DFT results

Si2CN4 (space group Aea2), Cr on C's site, with the pure elements as reservoirs by r2SCAN with HSE06 band edges (remark: not converged with the cell's size; not checked against measurements) => ΔHf (EF = E_VBM + Eg/2) 2.35 eV, energetically most favorable charge state, Fermi level halfway between VBM and CBM 0.00 e
Al8As7Sb (space group F-43m), Pb dopant on an Al site, ordered alloy, 16e site, 4 As neighbours at a mean 2.48 Å, pure elements as reservoirs by DFT-HSE06 (remark: not checked against measurements) => ΔHf (EF = E_VBM + Eg/2) 1.87 eV, energetically most favorable charge state, Fermi level halfway between VBM and CBM 1 e, E_form at the VBM (q = +1) 1.03 eV, E_form at the VBM (q = 0) 2.24 eV, E_form at the VBM (q = -1) 3.87 eV